Computed values

Na (R-3m) | LAK | near-Fermi-level density of states (DOS, window half-width ≈ 0.4 eV): 0.440 states/eV per atom
MgRuSn4 (I4/mcm), V_{Ru}^{0} defect, simulation box of 24 atoms | DFT (PBEsol) | near-Fermi-level density of states (DOS, window half-width ≈ 0.4 eV): 0.373 states/eV per atom